1. Mg2Ag3PdAl4 [P1]: SOGGA density of states within about 0.4 eV of the Fermi level 0.286 states/eV per atom, energy of mixing from MgAg2Al2 and MgPd2Al2 in the C2/m structure -9.004 meV/atom